## reaction SiClN(C(CH₃)(NCH(CH₃)₂))(CH(CH₃)₂)* → SiN(C(CH₃)(NCH(CH₃)₂))(CH(CH₃)₂)* + Cl* on Ni/Si-terminated NiSi(010) (axes b < a < c)
rev-vdW-DF2 results
remark: not checked against measurements; the surface itself rearranges
reaction energy (each species adsorbed separately): -0.52 eV

## diffusion of the pair of substitutional S and a vacancy on Si sites in bulk NiSi2
PBEsol results
remark: the same calculation in r2SCAN missed its lab check
migration barrier: 1.40 eV

## amorphous CaMgSi2O6, reaction Si-O + HF → Si-F + H-O of one molecule with one Si-O bond, at one 1.67 Å bond picked as typical, with the attacked Si bonded to 4 O, and the leaving O to 2 Si and 1 Ca at angles of 88° and 111° to the bond
r2SCAN+rVV10 results
remark: a learned potential made the glass; other bonds change too
zero-point correction to the energy of the molecule beside the bond before it reacts (relative to the free gas and the empty glass): 0.05 eV
zero-point correction to the reaction energy (from the free gas and the empty glass): 0.12 eV

## the reaction Ru(C6H6)(tmm)* → Ru(cyclo[CCHCHCHCHCH])(tmm)* + H* on Ru(0001) precovered with 10.1 H per nm², 1.59 nm² cell, tmm: trimethylenemethane
harmonic transition-state theory on RPBE//rev-vdW-DF2 results
remark: the barrier may be too high, as the path starts above the reactants' lowest state; the search may have missed a lower arrangement of the layer; may be too fast, as any rise to the separated fragments isn't counted; the reactant is unbound in this method, so this means little
log10 of the forward rate constant in s⁻¹ (200 °C): 8.6
log10 of the forward rate constant in s⁻¹ (300 °C): 9.4
log10 of the forward rate constant in s⁻¹ (400 °C): 9.9

## a Si vacancy near the interface of SiO2 on 4H-SiC(1-100), 5.6 Å into the 4H-SiC from interface 2, at a site bonded to 4 C
TASK results
remark: one site in one model; one charge is only metastable; the same calculation in HSE06 missed its lab check
transition level above valence band of 4H-SiC (-3/-4): 3.02 eV

## cubic ZnSe, Zn-site Mn, energetically preferred configuration in each charge state
HSE06 results
remark: not checked against measurements
isotropic principal value of the elastic dipole (positive if it expands the crystal) (charge 0): 2.1 eV

## Si₃N₄ [P31c], α-Si3N4-type structure
r2SCAN results
lattice constant a: 7.750 Å
lattice constant c: 5.617 Å
observed: a = 7.748, c = 5.618 Å (α, 298 K)

## MoC [P-6m2], Zn migration by the vacancy mechanism, on C's site, paired with a vacancy of C
PBEsol on r2SCAN geometries results
remark: not checked against measurements
solute-vacancy binding energy (positive if they attract): 0.36 eV

## In-Zn-O in the amorphous phase (In:Zn at. ratio 1:3), In atom (bonded to 5 O at 2.10 to 2.20 Å), quenched structure 7, no defects
r2SCAN results
remark: such values missed their lab check, which had only other elements; a learned potential made the glass
quadrupole coupling C_Q of ¹¹⁵In: -85 MHz
field-gradient asymmetry η: 0.33

## O dangling bond (backed by one Si) with added H near the interface of SiO2 on Si0.5Ge0.5(001) strained to Si, 5.5 Å deep in a-SiO₂, measured from interface 1
r2SCAN results
remark: one site in one model; this method missed its lab check
O-H bond length (charge state 0): 0.963 Å
harmonic O-H stretch wavenumber (charge state 0): 3754 cm-1
anharmonic O-H stretch wavenumber (charge state 0): 3551 cm-1
harmonic O-D stretch wavenumber (charge state 0): 2733 cm-1
anharmonic O-D stretch wavenumber (charge state 0): 2625 cm-1

## monoclinic HfO₂, Hf-site W next to Hf-site La, q = -2, S = 3/2, approximately C1 symmetry
PBEsol on HSE06 geometries results
net spin on all the Hf atoms: 0.21 electrons
net spin on all the La atoms: 0.02 electrons
net spin on all the O atoms: 0.74 electrons
net spin on all the W atoms: 2.03 electrons

## Si-I, Se substitutional next to a Bi substitutional, spin-polarized, total moment 0 μB at charge state +1 and 1 μB at charge state 0
HISS results
remark: it has rearranged away from the named sites
mass-weighted displacement ΔQ between the charge states (+1/0): 0.83 amu^½ Å
largest displacement of an atom between the charge states (+1/0): 0.07 Å

## 4H-SiC, C-site Al, 4H, h-site C, charge +3, 2 unpaired electrons, Al off-site, interstitial-plus-vacancy-like, no free-carrier scattering, 1×10²⁰ cm⁻³
HSE06 (partly with r2SCAN force constants) + T-matrix and Boltzmann transport results
remark: the same calculation in r2SCAN missed its lab check on dopants that give free carriers; the defect's scattering is probably a little low; leaves out scattering by the defect's spin or reorientation; from a small supercell, whose images affect the defect strongly
lattice thermal conductivity at 300 K (perpendicular to c): 178 W/(m K)
lattice thermal conductivity at 300 K (along c): 140 W/(m K)

## gaseous TeMe(NCO), name: (isocyanato)(methyl)tellurium
G0W0@ωB97X-D3(BJ)//ωB97X-D3(BJ) results
remark: not checked against measurements
binding energy of occupied level 8 (counted from the highest, with levels of like energy grouped): 15.7 eV
binding energy of occupied level 9 (counted from the highest, with levels of like energy grouped): 17.2 eV
binding energy of occupied level 10 (counted from the highest, with levels of like energy grouped): 20.4 eV
binding energy of occupied level 11 (counted from the highest, with levels of like energy grouped): 23.6 eV
binding energy of occupied level 12 (counted from the highest, with levels of like energy grouped): 28.7 eV
binding energy of occupied level 13 (counted from the highest, with levels of like energy grouped): 33.6 eV

## a-In-Ga-Zn-O (In:Ga:Zn = 3:2:1) containing an O_i defect, relative to (1/2)O₂ with EF at the CB minimum, site whose relaxed q = 0 state is a peroxy group, bonds in Å: first O to Ga 1.88 and In 2.26, second O to In 2.10 and 2.24
HISS results
remark: a learned potential made the glass; not checked against measurements, and a related check on crystals missed; a single hole may be bound too weakly; one site in one model
formation energy (charge -1): 0.29 eV

## amorphous In-Zn oxide (In:Zn = 1:5), O atom (bonded to 4 Zn; 3.74 Å from the defect) at interstitial H (charge +1; as a hydroxyl; nearest metals Zn at 2.3 Å, Zn at 2.4 Å, Zn at 2.5 Å, Zn at 2.6 Å and Zn at 3.1 Å)
LAK on r2SCAN geometries results
remark: such values missed their lab check; a learned potential made the glass
quadrupole coupling C_Q of ¹⁷O: -3.28 MHz